DFT results

[DD-PBE0 on HSE06 geometries] InGaZnO4 (space group P2/m), vacancy of Ga, Ga and Zn ordered in rows, charge -2, spin 1/2, about Cs symmetry, nucleus: In with 6 O at 2.10 to 2.25 Å, 3.49 Å from the atom with the most spin (remark: this charge is never the stable one; a lower, rearranged state exists; the state is in doubt): ¹¹⁵In nuclear quadrupole coupling constant = 193 MHz, net unpaired spin inside the atomic Voronoi polyhedron = -0.001 electrons
[DD-PBE0 on HSE06 geometries] bixbyite In₂O₃ (space group #206), point defect V_In, charge +2, spin 3/2, on the In site with 6 O at a mean 2.19 Å, about C2 symmetry, nucleus: In with 6 O at 2.12 to 2.47 Å, 4.16 Å from the atom with the most spin, mean of 2 alike (remark: a lower, rearranged state exists; the state is in doubt; the ground state is unsure): ¹¹⁵In nuclear quadrupole coupling constant = 210 MHz, net unpaired spin inside the atomic Voronoi polyhedron = -0.001 electrons